- substitutional zirconium on an palladium site in a-Pd80Si20, arithmetic mean over sites: r2SCAN (remark: not checked against measurements; a learned potential made the glass; some hops end in hardly any well; sites were chosen for an easy hop of the host's atom) ΔE‡ for the hop into a neighboring Pd vacancy 0.38 eV